DFT results

Crystal, Symmetry, Case, Functional, Net spin on all the Al atoms [electrons], Net spin on all the N atoms [electrons], Net spin on all the O atoms [electrons]
θ-Al2O3, C2/m, "N on O's site next to a vacancy of Al, charge +3, spin 1/2, on the Al site with 4 O at a mean 1.77 Å and the O site with 3 Al at a mean 1.83 Å, about Cs symmetry", DD-PBE0 on HSE06 geometries, 0.02, 0.52, 0.47